1. TiVO4 (Pc): PBEsol volume 10.1 Å³ per atom
2. ScZnInO4 (R3m), under biaxial strain of +3% in the (0001) plane: PBEsol energy relative to the unstrained cell 19.88 meV/atom, mean in-plane stress, positive in tension 8.089 GPa